Simulation summary

At the r2SCAN on HSE06 geometries level, Ag on Sn's site in rutile SnO2 [P42/mnm] (charge -1, spin 1, about D2h symmetry, nucleus: Sn with 6 O at 2.02 to 2.08 Å, 3.71 Å from the atom with the most spin, mean of 4 alike) (remark: the isotropic part lacks core polarization) shows an a_iso(¹¹⁹Sn) of 12.7 MHz and an anisotropic ¹¹⁹Sn hyperfine coupling constant b (A∥ = a + 2b) of -2.27 MHz.